* Zr2SnS2Se4 (P3m1): r2SCAN+D3(BJ) harmonic mean of the directional hole effective masses 0.297 m_0
* Ba2SF2 (#164): WC (remark: doubtful) harmonic mean of the directional hole effective masses 2.433 m_0
* Li4BaSb2 (#166): r2SCAN meta-GGA harmonic mean of the directional hole effective masses 0.361 m_0
* SiTeS (I212121): r2SCAN meta-GGA harmonic mean of the directional hole effective masses 0.736 m_0, G_VRH 16.73 GPa, VRH Young's modulus 40.46 GPa, highest zone-center phonon frequency of the computed cell 503.1 cm⁻¹, SiS2–SiTe2 mixing energy (I-42d endmembers as reference) 39.32 meV per atom, polycrystalline Poisson's ratio ν (Hill average) 0.209
* Ba2SrPbTeS3 (#6): vdW-DF-cx (remark: doubtful) harmonic mean of the directional hole effective masses 0.576 m_0
* ordered Mg0.6Hg0.4Se (#119): vdW-DF-cx harmonic mean of the directional hole effective masses 0.284 m_0
* MgAg2SiS4 (#82): AM05 harmonic mean of the directional hole effective masses 1.125 m_0
* RbCuSe (#194): DFT (PBEsol) harmonic mean of the directional hole effective masses 0.162 m_0
* AsSeI (#156): r2SCAN+D3(BJ) harmonic mean of the directional hole effective masses 0.567 m_0
* Sr2TeI2 (#164): r2SCAN+rVV10 harmonic mean of the directional hole effective masses 0.675 m_0
* Mg2ScNbO6 (#146): WC harmonic mean of the directional hole effective masses 1.954 m_0
* ZrIrP (#216): r2SCAN+D3(BJ)+SOC harmonic mean of the directional hole effective masses 0.257 m_0
* KLi2Bi (#59): WC (remark: doubtful: the gap is so narrow that the bands may be inverted) harmonic mean of the directional hole effective masses 0.136 m_0
* Zr2PbGeS6Se2 (#8): r2SCAN+D3(BJ) harmonic mean of the directional hole effective masses 0.440 m_0, highest zone-center phonon frequency of the computed cell 532.3 cm⁻¹
* BaSrCaB2O6 (#8): TASK (remark: doubtful) harmonic mean of the directional hole effective masses 1.994 m_0
* InAlPSb (Cm): MGGAC (remark: doubtful) harmonic mean of the directional hole effective masses 0.284 m_0
* PbCu2O2 (#141): TM harmonic mean of the directional hole effective masses 0.891 m_0
* ordered Sc0.5In0.5N (#25): TASK (remark: doubtful) harmonic mean of the directional hole effective masses 0.781 m_0
* Ca2Y4SO7 (#160): r2SCAN meta-GGA (remark: doubtful) harmonic mean of the directional hole effective masses 1.575 m_0
* Cs3Ag2I (#123): TASK harmonic mean of the directional hole effective masses 0.416 m_0
* Cs2ZrBr6 (#164): DFT-LDA (remark: doubtful) harmonic mean of the directional hole effective masses 1.101 m_0
* Ga2TaSbO8 (#65): r2SCAN meta-GGA harmonic mean of the directional hole effective masses 1.595 m_0
* ordered ZnS0.8Te0.2 (#156): TM harmonic mean of the directional hole effective masses 0.315 m_0
* KZn2InSe4 (I222): r2SCAN meta-GGA (remark: doubtful) harmonic mean of the directional hole effective masses 0.873 m_0
* Be2PbZnTe4 (#156): DFT-LDA harmonic mean of the directional hole effective masses 0.415 m_0
* ordered BaTe0.25Se0.75 (#166): DFT (PBEsol) harmonic mean of the directional hole effective masses 0.551 m_0, G_VRH 21.38 GPa, VRH Young's modulus 54.00 GPa, elastic stiffness constant C11 64.67 GPa, elastic stiffness constant C12 20.61 GPa
* Sr2Ca2Pb2P2BiSb (#8): optB88-vdW (remark: doubtful) harmonic mean of the directional hole effective masses 0.897 m_0
* La2H2Te2SeS (Pm): DFT (PBEsol) (remark: doubtful) harmonic mean of the directional hole effective masses 0.731 m_0
* BaSrCa2Sb2O (#107): rSCAN harmonic mean of the directional hole effective masses 0.254 m_0
* Pb6S5Se (C2/m): optB88-vdW (remark: doubtful) harmonic mean of the directional hole effective masses 0.138 m_0
* Mg2SrWO6 (#12): r2SCAN meta-GGA harmonic mean of the directional hole effective masses 1.753 m_0
* Sr2SCl2 (#166): rev-vdW-DF2 harmonic mean of the directional hole effective masses 1.187 m_0, G_VRH 11.54 GPa, VRH Young's modulus 29.27 GPa, elastic stiffness constant C11 57.72 GPa, elastic stiffness constant C12 16.06 GPa